- rutile GeO₂ (space group P4₂/mnm, no. 136), vacancy on the O sublattice (V_{O}), in the q = 0 charge state: r²SCAN (remark: such values missed their lab check) initial-state Ge 2p binding-energy shift from the perfect crystal (mean over 2 atoms 1.8 Å from the defect's centre) -0.23 eV, initial-state Ge 2p binding-energy shift from the perfect crystal (one atom 2.1 Å from the defect's centre) 0.35 eV, initial-state O 1s binding-energy shift from the perfect crystal (one atom 2.5 Å from the defect's centre) -0.31 eV, initial-state O 1s binding-energy shift from the perfect crystal (mean over 4 atoms 2.6 Å from the defect's centre) 0.31 eV, initial-state O 1s binding-energy shift from the perfect crystal (mean over 4 atoms 2.7 Å from the defect's centre) -0.03 eV, initial-state O 1s binding-energy shift from the perfect crystal (mean over 2 atoms 2.9 Å from the defect's centre) -0.04 eV